DFT results

Formula	Space group	Method	Result	experimental value
Cs2MgSe2	Ibam	r2SCAN+rVV10	density 4.06 g/cm³; energy above competing phases -33 meV/atom; cohesive energy 3.25 eV/atom	-
BaMgSi	P4/nmm	r²SCAN	density 3.70 g/cm³; energy above competing phases -98 meV/atom; cohesive energy 3.28 eV/atom; states at Fermi level 0.08 per eV per atom	density = 3.76 g/cm³ (anti-PbFCl type, from cell volume, X-ray)
LuNi	Cmcm	r²SCAN	density 10.53 g/cm³; cohesive energy 4.94 eV/atom; states at Fermi level 0.63 per eV per atom	-
Pt3Ga4Ge3	Im-3m	r²SCAN	density 10.31 g/cm³; cohesive energy 4.31 eV/atom; states at Fermi level 0.37 per eV per atom	-
TlAl15Sn8O32	P1	r2SCANh	density 4.31 g/cm³	-
Ca16Y24ZnGe23	Amm2	r²SCAN	density 4.52 g/cm³; energy above competing phases 40 meV/atom; cohesive energy 4.30 eV/atom; states at Fermi level 0.13 per eV per atom	-
MoSiO2(PO4)	P2_1/c	r2SCAN+U+rVV10	density 3.89 g/cm³; energy above competing phases 56 meV/atom	-
ZnIn3As3Se	R3m	r2SCAN+rVV10	density 5.54 g/cm³; energy above competing phases 38 meV/atom; cohesive energy 3.13 eV/atom	-
CsTaWN4	P63	r2SCAN+rVV10	density 6.27 g/cm³; energy above competing phases 28 meV/atom; cohesive energy 6.12 eV/atom	-
ZnBeTe2	Pna2_1	r²SCAN	density 5.38 g/cm³; energy above competing phases 11 meV/atom; cohesive energy 2.96 eV/atom	-
In2Te2Se	Cc	r2SCAN+rVV10	density 5.52 g/cm³; energy above competing phases 11 meV/atom; cohesive energy 3.09 eV/atom	-
K2Ba3HgAs2S2	P-3m1	r²SCAN	density 4.44 g/cm³; cohesive energy 3.29 eV/atom	-
TmV17B36	Cmmm	r²SCAN	density 5.51 g/cm³; energy above competing phases 25 meV/atom; states at Fermi level 0.39 per eV per atom	-
Y2C electride	-	r2SCAN+rVV10	density 4.58 g/cm³; energy above competing phases -66 meV/atom; cohesive energy 5.89 eV/atom; states at Fermi level 0.41 per eV per atom	-
SrYSb	P4/nmm	r2SCAN+rVV10	density 5.03 g/cm³; energy above competing phases 63 meV/atom; cohesive energy 4.01 eV/atom; states at Fermi level 0.87 per eV per atom	-
Ga4Sb3As	P3m1	r2SCAN+rVV10	density 5.53 g/cm³; energy above competing phases 40 meV/atom; cohesive energy 3.16 eV/atom; states at Fermi level 0.03 per eV per atom	-
CuMn14Se14At	I-4	r²SCAN	density 4.71 g/cm³; energy above competing phases 26 meV/atom	-
Li5Ba6Cu5MgGe4Si2S24	P1	r²SCAN	density 3.58 g/cm³; energy above competing phases 17 meV/atom; cohesive energy 4.20 eV/atom	-
CsSc4Ir12Zn2Sn2	Cmmm	r²SCAN	density 12.93 g/cm³; energy above competing phases 132 meV/atom; cohesive energy 5.81 eV/atom; states at Fermi level 0.65 per eV per atom	-
kappa-Co3AlC	Pm-3m	r²SCAN	density 6.97 g/cm³; cohesive energy 5.18 eV/atom; states at Fermi level 0.353 per eV per atom	-
CsRu2Si2	I4/mmm	r²SCAN	density 5.19 g/cm³; cohesive energy 4.78 eV/atom; states at Fermi level 0.548 per eV per atom	-
Li2InBS3	Pnma	r2SCAN+rVV10	density 2.94 g/cm³; energy above competing phases 184 meV/atom; cohesive energy 3.93 eV/atom	-
CsZr4Si4Te4	Cmmm	r²SCAN	density 5.23 g/cm³; energy above competing phases -18 meV/atom; cohesive energy 4.92 eV/atom; states at Fermi level 0.26 per eV per atom	-
Ta29AsN50	Amm2	r²SCAN	density 9.82 g/cm³; energy above competing phases 38 meV/atom; cohesive energy 7.11 eV/atom	-